Calculated properties

| crystal | symmetry | case | functional | remark | net μ_spin per cell [Bohr magnetons] | highest spin moment of any atom [Bohr magnetons] |
|---|---|---|---|---|---|---|
| W₄Se₃Te₅ | P3m1 | Te-site Sb (site 3 of 5), 1 of 15 replaced | r2SCAN+rVV10 | doubtful | 0.495 | 0.095 |
| Ba2LaNbO6 | C2/m | Mn substituting for Nb, 1 in 4 | vdW-DF | - | 2 | 1.954 |